Calculations on tetrakis(tert-butoxo)hafnium adsorbed on a full inhibitor layer of acetic acid (bound by AcOH + OH* → C2H3O2* + H2O; 6.7 per nm²) on OH-terminated amorphous HfO₂ (6.7 OH nm⁻²) (1.19 nm² supercell) with r2SCAN+rVV10 (remark: crowded by its periodic images; one patch of a glass that a learned potential made) yield a nearest-neighbor distance from the molecule's Hf to inhibitor O of 2.36 angstrom, a z-position of the precursor Hf relative to the top heavy atom of the undisturbed layer of 1.8 angstrom and a Q_Bader(adsorbate) of -0.01 e.

With r2SCAN+rVV10, we obtain for Hf(NO3)4 adsorbed on a full inhibitor layer of acetic acid (bound by AcOH + OH* → C2H3O2* + H2O; 3.4 per nm²) on OH-terminated amorphous SiO₂ (4.1 OH nm⁻²) (1.45 nm² supercell) (remark: one patch of a glass that a learned potential made; the slab has a lower form) a nearest-neighbor distance from the molecule's Hf to inhibitor O of 2.16 angstrom, a z-position of the precursor Hf relative to the top heavy atom of the undisturbed layer of 0.5 angstrom and a Q_Bader(adsorbate) of -0.12 e.